Simulation summary

| Formula | Symmetry | System | Functional | Remark | Result | experiment |
|---|---|---|---|---|---|---|
| high-pressure clinoenstatite (MgSiO3) | - | - | DFT (PBEsol) | - | computed smallest direct gap 4.695 eV | MgSiO3 (enstatite, Pbca): band gap 8.8 eV (300 K, normal-incidence specular reflectance) |
| 3C-SiC | - | +1% (001) biaxial strain | PBE0 | - | computed energy gap 2.80 eV | unstrained SiC (3C, F-43m): band gap 2.4 eV (300 K) |
| monoclinic K2Hg3Pb2S8 | C2, #5 | - | PBE0@PBE | - | computed energy gap 2.26 eV | - |
| GeP2Te4 | I-4m2 | - | PET-OMat-S (machine-learned potential) | without LO-TO splitting | maximum zone-center phonon frequency (no LO-TO splitting) 162 cm^-1 | - |